First-principles data

When a sheet of r-BN [R3m] (4 layers) is calculated with DFT (LDA) (remark: doubtful), the electron affinity is 2.23 eV. Measurements on BN (cubic, F-43m) find an electron affinity of -0.3 eV.